Within DFT-PBEsol, Na$_2$MgSnS$_4$ (space group #121) is found to have a calculated density of 3.107 g/cm3, a mean nearest-neighbour (NN) spacing of 2.587 Å, an a-axis length of 7.253 Å, a c-axis lattice parameter of 6.445 Å and an average of the 4 shortest interatomic distances from the Sn site of 2.409 Å.